DFT results

Task: estimate the r2SCAN+rVV10 result for the etch step CCl4(g) → CCl3 (on 3 Cu) + Cl (on 3 Cu), where the CCl3 is held only through its Cl, with no bond from its C to the surface (CCl4 breaking its C-Cl bond) on Cu(111) at zero adsorbate coverage (cell area 0.88 nm²).
Answer: r(Cl-C) at the TS, bond broken 2.08 Å and lower bound on the imaginary frequency of the transition state 160 cm^-1

Q: What does r2SCAN+rVV10 give for the etch step CH3Cl(g) → CH3 (on 1 Ir) + Cl (on 1 Ir) (CH3Cl breaking its C-Cl bond) on bare IrO2(110) (1.20 nm² cell)?
A: The r(Cl-C) at the TS, bond broken is 2.28 Å and the lower bound on the imaginary frequency of the transition state is 257 cm^-1.

Task: estimate the r2SCAN+rVV10 result for the etch step CCl4(g) → CCl2 (on 1 O) + 2 Cl (each on 1 Ti) (CCl4 breaking its C-Cl bond) on clean (110) facet of rutile-structured TiO2 (cell area 1.15 nm²) (remark: sensitive to the slab's thickness; the saddle may be that of another motion).
Answer: r(Cl-C) at the TS, bond broken 3.65 Å and lower bound on the imaginary frequency of the transition state 40 cm^-1

Q: What does r2SCAN+rVV10 give for the etch step CH3Cl(g) → CH3 (on 1 O) + Cl (on 1 Mg) (CH3Cl breaking its C-Cl bond) on pristine MgO(100) (in-plane cell area of 1.41 nm²)?
A: The scissile Cl–C bond length in the transition structure is 2.48 Å and the lower bound on the imaginary frequency of the transition state is 416 cm^-1.